Calculated properties

We ran r2SCAN on the (001) surface of HfPdSi (space group Pnma, no. 62) (11.3 Å thick film) and found that its mean distance to the nearest neighbour is 2.558 Å, its distance between the film's outermost nuclei is 9.917 Å and its shortest distance between two atoms is 2.444 Å.